Simulation summary

Formula, Space group, System, Functional, Result, expt.
TaP, "P-6m2, hexagonal", -1.2% biaxial strain in the (0001) plane, LDA, DOS within ~0.4 eV of E_F 0.181 states/eV per atom, -
PtTe2, "P-3m1, trigonal", -, r2SCAN+D3(BJ), cell length a 4.039 Å; unit-cell edge length c 5.268 Å; mass density 10.05 g/cm³; mean nearest-neighbour distance 2.700 Å; average distance from Te to its 3 nearest neighbors 2.700 Å, "a = 4.02, c = 5.21 Å (CdI2 type (C6)), density = 10.16 g/cm³ (moncheite)"